First-principles data

compound & system & theory & remark & result \\
\hline
amorphous oxide of In and Zn in the atomic ratio 1:3 & O atom (bonded to 2 In and 2 Zn; 2.65 Å from the defect) at an O vacancy (charge +2; the missing O was bonded to 3 In and 1 Zn; nearest metals In at 2.0 Å, Zn at 2.3 Å, In at 2.4 Å, In at 2.7 Å and In at 3.5 Å) & r2SCAN & such values missed their lab check; a learned potential made the glass; includes a lasting rearrangement of the glass; the sign means little, as η is near 1 & ¹⁷O quadrupole coupling constant (C_Q) 2.87 MHz; EFG asymmetry parameter η 0.99 \\
amorphous In-Ga-Zn oxide (In:Ga:Zn = 10:1:1) & O atom (bonded to 3 In and 1 Ga; 3.78 Å from the defect) at interstitial H (charge -1; as a hydroxyl; nearest metals Zn at 2.5 Å, In at 2.6 Å, In at 2.8 Å, In at 2.9 Å and In at 3.3 Å) & LAK on r2SCAN geometries & such values missed their lab check; a learned potential made the glass; it may ionize in a larger cell; metals trap two of the electrons, and in HSE06 such forms are almost never as stable as charge +1 & ¹⁷O quadrupole coupling constant (C_Q) -3.26 MHz \\
amorphous oxide of In and Ga in the atomic ratio 3:1 & O atom (bonded to 2 In and 1 Ga; 3.34 Å from the defect) at an O vacancy holding one H (charge +1; as H on metal; the missing O was bonded to 3 In and 1 Ga; nearest metals In at 2.1 Å, In at 2.1 Å, Ga at 2.4 Å, In at 2.6 Å and In at 3.6 Å) & HSE06 on r2SCAN geometries & such values missed their lab check; a learned potential made the glass & ¹⁷O quadrupole coupling constant (C_Q) 4.92 MHz \\
amorphous Ga-Zn oxide (Ga:Zn = 1:2) & O atom (bonded to 1 Ga and 3 Zn; 2.84 Å from the defect) at an O vacancy holding one H (charge -1; as H on metal; the missing O was bonded to 1 Ga and 3 Zn; nearest metals Zn at 1.8 Å, Zn at 1.9 Å, Zn at 1.9 Å, Ga at 2.3 Å and Zn at 3.2 Å) & HSE06 on r2SCAN geometries & such values missed their lab check; a learned potential made the glass; metals trap two of the electrons, and in HSE06 such forms are almost never as stable as charge +1 & ¹⁷O quadrupole coupling constant (C_Q) 3.53 MHz \\
amorphous phase of In-Ga-Zn-O with 3:2:1 cation stoichiometry & O atom (bonded to 1 In, 1 Ga and 1 Zn at 1.84 to 2.07 Å), non-defective cell, melt-quench realization 6 & r2SCAN with semicore states & such values missed their lab check; a learned potential made the glass & ¹⁷O quadrupole coupling constant (C_Q) 3.79 MHz \\
amorphous In-Ga-Zn oxide (In:Ga:Zn = 1:2:1) & O atom (bonded to 3 Ga; 3.13 Å from the defect) at an O vacancy (charge 0; the missing O was bonded to 1 In, 1 Ga and 1 Zn; nearest metals In at 1.3 Å, Ga at 1.7 Å, Zn at 3.2 Å, In at 3.4 Å and Zn at 3.5 Å) & LAK on r2SCAN geometries & such values missed their lab check; a learned potential made the glass; includes a lasting rearrangement of the glass & ¹⁷O quadrupole coupling constant (C_Q) 5.08 MHz \\
amorphous phase of In-Ga-Zn-O with 1:3:2 cation stoichiometry & O atom (bonded to 1 Ga and 2 Zn; 3.39 Å from the defect) at an O vacancy (charge 0; the missing O was bonded to 3 Ga; nearest metals Ga at 1.6 Å, Ga at 2.5 Å, Zn at 2.6 Å, Ga at 2.6 Å and Ga at 3.3 Å) & r2SCAN & such values missed their lab check; a learned potential made the glass & ¹⁷O quadrupole coupling constant (C_Q) 5.50 MHz; EFG asymmetry parameter η 0.44 \\
amorphous oxide of In and Ga in the atomic ratio 2:1 & O atom (bonded to 3 In and 1 Ga at 2.08 to 2.15 Å), non-defective cell, melt-quench realization 8 & LAK on r2SCAN geometries & such values missed their lab check; a learned potential made the glass & ¹⁷O quadrupole coupling constant (C_Q) -2.46 MHz \\
amorphous phase of In-Ga-Zn-O with 4:1:1 cation stoichiometry & O atom (bonded to 2 In and 2 Ga; 2.86 Å from the defect) at an O vacancy with one H 4.1 Å away (charge -1; as H on metal; the missing O was bonded to 3 In and 1 Ga; the metals nearest to the vacant site are In at 1.6 Å, In at 1.7 Å, In at 2.5 Å, In at 3.3 Å and In at 3.4 Å) & LAK on r2SCAN geometries & such values missed their lab check; a learned potential made the glass; it may ionize in a larger cell; metals trap two of the electrons, and in HSE06 such forms are almost never as stable as charge +1 & ¹⁷O quadrupole coupling constant (C_Q) 3.60 MHz \\
amorphous oxide of In and Ga in the atomic ratio 1:5 & O atom (bonded to 3 Ga; to 4 Ga without the defect; 2.50 Å from the defect) at an O vacancy holding one H (charge -1; as H on metal; the missing O was bonded to 3 Ga; nearest metals Ga at 1.4 Å, Ga at 1.9 Å, Ga at 2.0 Å, Ga at 3.2 Å and Ga at 3.5 Å) & r2SCAN & such values missed their lab check; a learned potential made the glass; metals trap two of the electrons, and in HSE06 such forms are almost never as stable as charge +1; the sign means little, as η is near 1 & ¹⁷O quadrupole coupling constant (C_Q) -5.33 MHz; EFG asymmetry parameter η 0.95 \\
amorphous oxide of Ga and Zn in the atomic ratio 1:1 & O atom (bonded to 2 Ga and 1 Zn; 2.70 Å from the defect) at an O vacancy (charge 0; the missing O was bonded to 2 Ga and 1 Zn; nearest metals Ga at 1.2 Å, Ga at 1.6 Å, Zn at 2.1 Å, Zn at 2.8 Å and Ga at 3.2 Å) & r2SCAN & such values missed their lab check; a learned potential made the glass; the sign means little, as η is near 1 & ¹⁷O quadrupole coupling constant (C_Q) -4.25 MHz; EFG asymmetry parameter η 0.91 \\
amorphous In-Ga-Zn oxide (In:Ga:Zn = 5:1:6) & O atom (bonded to 2 In and 1 Ga; 3.87 Å from the defect) at interstitial H (charge -1; as H on metal; nearest metals Zn at 1.6 Å, In at 2.0 Å, Zn at 2.4 Å, Zn at 2.6 Å and Zn at 3.2 Å) & LAK on r2SCAN geometries & such values missed their lab check; a learned potential made the glass; usually not the lowest form at this charge; includes a lasting rearrangement of the glass & ¹⁷O quadrupole coupling constant (C_Q) -4.74 MHz \\
amorphous phase of In-Ga-Zn-O with 2:3:1 cation stoichiometry & O atom (bonded to 2 In and 1 Ga; 3.26 Å from the defect) at an O vacancy with one H 5.5 Å away (charge +1; as H on metal; the missing O was bonded to 1 In and 2 Ga; the metals nearest to the vacant site are Ga at 1.8 Å, Ga at 2.1 Å, In at 2.3 Å, Ga at 2.8 Å and Ga at 3.3 Å) & LAK on r2SCAN geometries & such values missed their lab check; a learned potential made the glass & ¹⁷O quadrupole coupling constant (C_Q) 5.18 MHz \\
amorphous In-Ga oxide (In:Ga = 1:2) & O atom (bonded to 1 In and 2 Ga; 3.15 Å from the defect) at interstitial H (charge -1; as a hydroxyl; nearest metals Ga at 2.4 Å, In at 2.7 Å, Ga at 2.8 Å, Ga at 3.1 Å and Ga at 3.2 Å) & HSE06 on r2SCAN geometries & such values missed their lab check; a learned potential made the glass; metals trap two of the electrons, and in HSE06 such forms are almost never as stable as charge +1; includes a lasting rearrangement of the glass & ¹⁷O quadrupole coupling constant (C_Q) 5.01 MHz \\
amorphous oxide of Ga and Zn in the atomic ratio 5:1 & O atom (bonded to 2 Ga and 1 Zn at 1.84 to 1.94 Å), non-defective cell, melt-quench realization 5 & r2SCAN with semicore states & such values missed their lab check; a learned potential made the glass & ¹⁷O quadrupole coupling constant (C_Q) 5.64 MHz \\
amorphous oxide of Ga and Zn in the atomic ratio 1:5 & O atom (bonded to 1 Ga and 3 Zn at 1.83 to 2.14 Å), non-defective cell, melt-quench realization 7 & r2SCAN with semicore states & such values missed their lab check; a learned potential made the glass & ¹⁷O quadrupole coupling constant (C_Q) 2.45 MHz \\